DFT results

Calculations on a neutral missing O atom (v_O) (next to 1 Nb and 1 Sc) in Ba3 Nb2 O9 Sc1 (P3̄m1) (calculated in a cell of 30 atoms) with PBEsol+DMFT yield a largest lasting moment of a d shell in the paramagnet of 0.500 μB and a largest instantaneous moment of a d shell of 1.568 μB. Calculations on Ni1 Pt7 Sn8 (P3̄m1) with PBEsol+DMFT yield a largest lasting moment of a d shell in the paramagnet of 0.058 μB, a largest instantaneous moment of a d shell of 0.971 μB and a mass enhancement of the quasiparticles of 1.044. With PBEsol+DMFT, we obtain for a P dopant on a C site (P_C) in C1 In2 N1 V4 (P3̄m1) (substitution level 1/4) a largest lasting moment of a d shell in the paramagnet of 0.289 μB and a largest instantaneous moment of a d shell of 1.856 μB. Calculations on the Ag1 Co2 Cu1 (112̄0) surface (R3̄m) (slab thickness = 5.2 Å) with PBEsol+DMFT yield a largest lasting moment of a d shell in the paramagnet of 1.682 μB, a largest instantaneous moment of a d shell of 1.876 μB and a mass enhancement of the quasiparticles of 5.849. With PBEsol+DMFT, we obtain for Fe2Co5Si (Pbam) a largest lasting moment of a d shell in the paramagnet of 2.372 μB and a largest instantaneous moment of a d shell of 2.651 μB. With PBEsol+DMFT, we obtain for O6 Ta1 Ti1 V2 (R3) a largest lasting moment of a d shell in the paramagnet of 2.665 μB and a largest instantaneous moment of a d shell of 2.829 μB. Calculations on Cu4 Ge2 Hg1 Mn1 Te8 (Amm2) with PBEsol+DMFT yield a largest lasting moment of a d shell in the paramagnet of 4.307 μB and a largest instantaneous moment of a d shell of 4.358 μB. With PBEsol+DMFT, we obtain for the manganese selenide (101̄0) surface (P6₃mc) (slab thickness = 14.3 Å) (remark: not the ground state) a largest lasting moment of a d shell in the paramagnet of 4.832 μB and a largest instantaneous moment of a d shell of 4.850 μB. With PBEsol+DMFT, we obtain for Mn1 Sb1 Ti1 (P4/nmm) a largest lasting moment of a d shell in the paramagnet of 0.314 μB, a largest instantaneous moment of a d shell of 1.958 μB and a mass enhancement of the quasiparticles of 1.374. Calculations on the Ca1 N1 Ni1 P1 (1 0 0) surface (P4/nmm) (slab thickness = 9.0 Å) with PBEsol+DMFT yield a largest lasting moment of a d shell in the paramagnet of 0.033 μB, a largest instantaneous moment of a d shell of 0.775 μB and a mass enhancement of the quasiparticles of 1.026. With PBEsol+DMFT, we obtain for Co4 Pd1 Pt3 (P4/mmm) a largest lasting moment of a d shell in the paramagnet of 1.697 μB and a largest instantaneous moment of a d shell of 1.928 μB. With PBEsol+DMFT, we obtain for the Au4 Nb1 (101̄1) surface (R3̄m) (slab thickness = 10.0 Å) a largest lasting moment of a d shell in the paramagnet of 0.097 μB, a largest instantaneous moment of a d shell of 1.769 μB and a mass enhancement of the quasiparticles of 1.065. Calculations on rhombohedral LaNiO₃ with PBEsol+DMFT yield a largest lasting moment of a d shell in the paramagnet of 0.544 μB and a largest instantaneous moment of a d shell of 1.343 μB. With PBEsol+DMFT, we obtain for Cr1 Zn3 Zr4 (P4/mmm) a largest lasting moment of a d shell in the paramagnet of 0.732 μB, a largest instantaneous moment of a d shell of 2.081 μB and a mass enhancement of the quasiparticles of 1.256. Calculations on the Ca1 Cu2 O3 (1 0 0) surface (Pmmn) (slab thickness = 8.1 Å) with PBEsol+DMFT yield a largest lasting moment of a d shell in the paramagnet of 0.005 μB and a largest instantaneous moment of a d shell of 0.875 μB. Calculations on the Cu1 Ge2 Mn1 Sr1 (1 0 0) surface (I4̄m2) (slab thickness = 6.3 Å) with PBEsol+DMFT yield a largest lasting moment of a d shell in the paramagnet of 3.429 μB and a largest instantaneous moment of a d shell of 3.578 μB. Calculations on the Co1 Cu1 Ni1 Ti1 (1 1 0) surface (P4mm) (slab thickness = 4.2 Å) with PBEsol+DMFT yield a largest lasting moment of a d shell in the paramagnet of 0.327 μB, a largest instantaneous moment of a d shell of 1.624 μB and a mass enhancement of the quasiparticles of 1.387. Calculations on an In dopant on a Mn site (In_Mn) in Hf1 Mg1 Mn1 Se4 (Imma) (substitution level 1/4) with PBEsol+DMFT yield a largest lasting moment of a d shell in the paramagnet of 4.792 μB and a largest instantaneous moment of a d shell of 4.814 μB. With PBEsol+DMFT, we obtain for an Au dopant on a Co site (Au_Co) in Al3 Co1 Pd2 (P4/mmm) (substitution level 1/4) a largest lasting moment of a d shell in the paramagnet of 0.443 μB and a largest instantaneous moment of a d shell of 1.363 μB. With PBEsol+DMFT, we obtain for a neutral Se vacancy (6-fold site) in SrCaMnSe3 (Cmcm) (36-atom cell) (remark: not the ground state) a largest lasting moment of a d shell in the paramagnet of 4.804 μB and a largest instantaneous moment of a d shell of 4.825 μB. Calculations on the (100) surface of Fe3Pt2Ni (C2/m) (12.8 Å film) with PBEsol+DMFT yield a largest lasting moment of a d shell in the paramagnet of 2.737 μB and a largest instantaneous moment of a d shell of 2.905 μB. With PBEsol+DMFT, we obtain for titanium triselenide (P2₁/m) a largest lasting moment of a d shell in the paramagnet of 0.000 μB and a largest instantaneous moment of a d shell of 1.509 μB. With PBEsol+DMFT, we obtain for a Cu dopant on a Si site (Cu_Si) in magnesium orthosilicate (Cmc2₁) (substitution level 1/6) a largest lasting moment of a d shell in the paramagnet of 0.483 μB and a largest instantaneous moment of a d shell of 1.009 μB. With PBEsol+DMFT, we obtain for Fe1 Ir1 Rh1 V1 (I4̄m2) a largest lasting moment of a d shell in the paramagnet of 1.566 μB and a largest instantaneous moment of a d shell of 2.276 μB.